DFT results

Crystal & Case & Theory & Remark & Principal HFCC A(⁷³Ge), smallest in magnitude [MHz] & ⁷³Ge A-tensor principal component (second largest in magnitude) [MHz] & ⁷³Ge principal hyperfine coupling constant (largest in magnitude) [MHz] \\
\hline
Ge & complex of a substitutional phosphorus impurity and a substitutional bismuth impurity (P_Ge–Bi_Ge), at the measured lattice, charge +1, spin 1/2, about Cs symmetry, nucleus: Ge with 4 Ge at 2.43 to 2.44 Å, 3.76 Å from the atom with the most spin, mean of 2 alike & HSE & this charge is never the stable one; rough, as it's sensitive to the k-mesh; the isotropic part lacks core polarization & -9.52 & -9.88 & -10.5 \\
Si & complex of a substitutional germanium impurity and a substitutional gold impurity (Ge_Si–Au_Si), charge +1, spin 1, about Cs symmetry, nucleus: Ge with 3 Si at 2.39 to 2.40 Å and 1 Au at 2.57 Å, part of the defect, 2.57 Å from the atom with the most spin & HSE & the ground state is unsure; the isotropic part lacks core polarization & 1.15 & 2.01 & 2.65 \\